{"formula": "Sr2PtIrN2", "sg": "Pmmm", "xc": "DFT (r2SCAN)", "Im ε_inter at ħω = 0.5 eV": 22, "Im ε_inter at ħω = 0.75 eV": 12, "Im ε_inter at ħω = 1 eV": 7.9, "Im ε_inter at ħω = 1.25 eV": 6.9, "Im ε_inter at ħω = 1.5 eV": 4.4, "Im ε_inter at ħω = 2 eV": 4.0}
{"formula": "SrAgGaGe2", "sg": "I-4m2", "xc": "DFT (r2SCAN)", "Im ε_inter at ħω = 0.5 eV": 50, "Im ε_inter at ħω = 0.75 eV": 45, "Im ε_inter at ħω = 1 eV": 23, "Im ε_inter at ħω = 1.25 eV": 24, "Im ε_inter at ħω = 1.5 eV": 19, "Im ε_inter at ħω = 2 eV": 22}
{"formula": "Ba2Ag3AuSb4", "sg": "P-4m2", "xc": "r²SCAN+rVV10", "Im ε_inter at ħω = 3 eV": 12, "Im ε_inter at ħω = 5 eV": 7.4}
{"formula": "HfIrAuZn", "sg": "I-4m2", "xc": "DFT (r2SCAN)", "Im ε_inter at ħω = 0.5 eV": 59, "Im ε_inter at ħω = 0.75 eV": 45, "Im ε_inter at ħω = 1 eV": 40, "Im ε_inter at ħω = 1.25 eV": 34, "Im ε_inter at ħω = 1.5 eV": 32, "Im ε_inter at ħω = 2 eV": 25}
{"formula": "ZrVPd6", "sg": "P4/mmm", "xc": "DFT (r2SCAN)", "Im ε_inter at ħω = 3 eV": 19, "Im ε_inter at ħω = 5 eV": 6.9}
{"formula": "V2Co3B2", "sg": "Cmmm", "xc": "DFT (r2SCAN)", "Im ε_inter at ħω = 0.5 eV": 85, "Im ε_inter at ħω = 0.75 eV": 52, "Im ε_inter at ħω = 1 eV": 39, "Im ε_inter at ħω = 1.25 eV": 31, "Im ε_inter at ħω = 1.5 eV": 32, "Im ε_inter at ħω = 2 eV": 29}
{"formula": "Rh4Si3P", "sg": "Pm", "xc": "DFT (r2SCAN)", "Im ε_inter at ħω = 0.5 eV": 7.1, "Im ε_inter at ħω = 0.75 eV": 6.5, "Im ε_inter at ħω = 1 eV": 6.3, "Im ε_inter at ħω = 1.25 eV": 5.4, "Im ε_inter at ħω = 1.5 eV": 6.8, "Im ε_inter at ħω = 2 eV": 15}
{"formula": "InGeTe", "sg": "R-3m", "xc": "r²SCAN+rVV10", "Im ε_inter at ħω = 3 eV": 12, "Im ε_inter at ħω = 5 eV": 9.6}
{"formula": "Ca2Ni6SiP", "sg": "R-3m", "xc": "DFT (r2SCAN)", "Im ε_inter at ħω = 3 eV": 7.3, "Im ε_inter at ħω = 5 eV": 5.1}
{"formula": "PaMn2Si2C", "sg": "P4/mmm", "xc": "DFT (r2SCAN)", "Im ε_inter at ħω = 0.5 eV": 73, "Im ε_inter at ħω = 0.75 eV": 40, "Im ε_inter at ħω = 1 eV": 32, "Im ε_inter at ħω = 1.25 eV": 30, "Im ε_inter at ħω = 1.5 eV": 25, "Im ε_inter at ħω = 2 eV": 16}
{"formula": "ZnPt2O6", "sg": "P-31m", "xc": "DFT (r2SCAN)", "Im ε_inter at ħω = 3 eV": 4.2, "Im ε_inter at ħω = 5 eV": 8.9}
{"formula": "Pd5PtIn6", "sg": "Cmmm", "xc": "DFT (r2SCAN)", "Im ε_inter at ħω = 0.5 eV": 24, "Im ε_inter at ħω = 0.75 eV": 6.5, "Im ε_inter at ħω = 1 eV": 3.2, "Im ε_inter at ħω = 1.25 eV": 2.7, "Im ε_inter at ħω = 1.5 eV": 3.0, "Im ε_inter at ħω = 2 eV": 6.3}
{"formula": "HfSe", "sg": "I4_1md", "xc": "DFT (r2SCAN)", "Im ε_inter at ħω = 0.5 eV": 8.6, "Im ε_inter at ħω = 0.75 eV": 12, "Im ε_inter at ħω = 1 eV": 21, "Im ε_inter at ħω = 1.25 eV": 30, "Im ε_inter at ħω = 1.5 eV": 32, "Im ε_inter at ħω = 2 eV": 15}
{"formula": "BaZnBi3", "sg": "Pmn2_1", "xc": "r²SCAN+rVV10", "Im ε_inter at ħω = 3 eV": 14, "Im ε_inter at ħω = 5 eV": 5.9}
{"formula": "TiV3Ru4", "sg": "Pmmm", "xc": "DFT (r2SCAN)", "Im ε_inter at ħω = 0.5 eV": 68, "Im ε_inter at ħω = 0.75 eV": 39, "Im ε_inter at ħω = 1 eV": 31, "Im ε_inter at ħω = 1.25 eV": 26, "Im ε_inter at ħω = 1.5 eV": 29, "Im ε_inter at ħω = 2 eV": 35}
{"formula": "La2Ag3AuSn4", "sg": "P-4m2", "xc": "DFT (r2SCAN)", "Im ε_inter at ħω = 3 eV": 13, "Im ε_inter at ħω = 5 eV": 6.0}